Simulation summary

Q: What does r2SCAN ΔSCF give for an O atom (neighbours Ga at 1.86 Å (which has 4 O), Zn at 2.05 Å (4 O), In at 2.18 Å (6 O), In at 2.36 Å (6 O); 2.58 Å from the defect) at an O vacancy (charge 0; the missing O was bonded to 1 In, 2 Ga and 1 Zn; nearest metals In at 1.2 Å, Ga at 1.7 Å, Ga at 2.3 Å, Zn at 2.6 Å and In at 3.6 Å) in a-InGaZnO₄ obtained at a quenching rate of 270 K ps⁻¹ (remark: not checked against measurements; a learned potential made the glass)?
A: The O 1s XPS binding energy shift vs. the mean over O atoms in the defect-free film is 0.48 eV.

Q: What does PBEsol ΔSCF on HSE06 geometries give for an O atom (bonded to 1 H at 0.98 Å, 1 Al at 2.01 Å and 1 In at 2.12 Å; bonded to the added H; 0.7 Å into the amorphous In3GaZn2O8 from the interface) at an O vacancy with added 2 H (charge +2; 2.0 Å into the amorphous In3GaZn2O8 from the interface) in a stack of amorphous Al₂O₃/amorphous In₃GaZn₂O₈ heterostructure (remark: atoms' shifts narrowly missed their lab check; one small model of the interface; includes a wider rearrangement of the stack; the passivant doesn't stay bonded at the defect)?
A: The O 1s core-level shift with respect to the mean binding energy in the interior of a-In₃GaZn₂O₈ without the defect is 1.34 eV, the initial-state O 1s CLS vs. the mean line of the defect-free a-In₃GaZn₂O₈ interior is 0.59 eV and the final-state contribution to the O 1s core-level shift relative to the mean line inside defect-free amorphous In₃GaZn₂O₈ is 0.75 eV.

Task: estimate the LAK ΔSCF on r2SCAN geometries result for an O atom (neighbours In at 2.03 Å (which has 5 O), In at 2.17 Å (5 O), In at 2.36 Å (7 O), In at 2.38 Å (5 O); 1.8 Å from the defect) at an O vacancy holding one H (charge -1; as H on metal; the missing O was bonded to 3 In and 1 Zn; nearest metals In at 1.7 Å, Zn at 2.1 Å, In at 2.5 Å, In at 2.6 Å and In at 3.4 Å) in a-In–Ga–Zn–O with cation ratio In:Ga:Zn = 5:1:3 (remark: not checked against measurements; a learned potential made the glass; it may ionize in a larger cell; metals trap two of the electrons, and in HSE06 such forms are almost never as stable as charge +1; without the cell's charged background, about 0.2 eV higher per unit of positive charge).
Answer: O 1s XPS binding energy shift vs. the mean over O atoms in the defect-free film -0.92 eV

Q: What does r2SCAN ΔSCF on HSE06 geometries give for an O atom (bonded to 2 Si at 1.63 to 1.67 Å with an angle of 127°; 3.3 Å from the defect's centre; 0.9 Å into the amorphous SiO2 from the interface) at a Si dangling bond (backed by three Si, a centre of the Pb family) (charge 0; spin moment 1 μB; 0.9 Å into the Si from the interface) in a stack of SiO2 on Si(110) (remark: atoms' shifts narrowly missed their lab check; one small model of the interface; the mean of any spin-split line)?
A: The O 1s core-level shift with respect to the mean binding energy in the interior of a-SiO₂ without the defect is -1.03 eV.

Q: What does HSE06 ΔSCF on r2SCAN geometries give for a hydroxyl's O at an O vacancy holding two H (charge +2) in amorphous In-Ga-Zn oxide (In:Ga:Zn = 4:2:3) (remark: a learned potential made the glass; without the cell's charged background, about 0.2 eV higher per unit of positive charge)?
A: The ΔE_B(O 1s) relative to the O average in the defect-free film (mean of 6 sites) is 1.67 eV, the O 1s core-level shift (CLS) from the mean O 1s BE of the defect-free film, minimum across 6 sites is 1.22 eV and the maximum ΔE_B(O 1s) over 6 sites, referenced to the mean for O in the defect-free film is 2.14 eV.

Task: estimate the PBEsol ΔSCF on r2SCAN+rVV10 geometries result for an O atom (bonded to C and Hf; one of 4 alike) of intact adsorbed Hf(OiPr)4 on OH-terminated α-cristobalite SiO₂(101) bearing 4.9 single Si–OH groups per square nanometer (coverage 0.61 per nm²) (remark: not checked against measurements; at best metastable, as a reacted form is lower).
Answer: core-level O 1s binding-energy shift (relative to O bonded to C and Hf in gaseous Hf(OiPr)4) -0.22 eV

Q: What does PBEsol ΔSCF on HSE06 geometries give for an O atom (bonded to 1 Al at 1.71 Å and 2 Zn at 1.90 to 1.93 Å; 4.3 Å from the defect's centre; 0.1 Å into the amorphous Al2O3 from the interface) at an O vacancy with 2 N in place of 2 O beside it (charge 0; 1.3 Å into the amorphous Al2O3 from the interface) in a stack of amorphous Al2O3 on amorphous InGaZn4O7 (remark: atoms' shifts narrowly missed their lab check; one small model of the interface; includes a wider rearrangement of the stack; atoms move off their sites)?
A: The E_B(O 1s, with defect) − E_B(O 1s, same atom without defect) is 0.01 eV, the initial-state contribution to the O 1s core-level shift relative to the same atom without the defect is 0.05 eV and the final-state contribution to the O 1s core-level shift relative to the same atom without the defect is -0.04 eV.

Task: estimate the r2SCAN ΔSCF on HSE06 geometries result for an O atom (bonded to 2 Si at 1.61 to 1.67 Å with an angle of 141°; 3.3 Å from the defect's centre; 0.6 Å into the amorphous SiO2 from the Si/SiO2 interface at the channel's lower face) at a Si dangling bond (backed by three Si, a centre of the Pb family) (charge -1; 0.6 Å into the Si from the Si/SiO2 interface at the channel's lower face) in a stack of HfO₂/SiO₂ on a (110)-oriented silicon substrate (remark: atoms' shifts narrowly missed their lab check; one small model of the interface).
Answer: E_B(O 1s, with defect) − E_B(O 1s, same atom without defect) -0.45 eV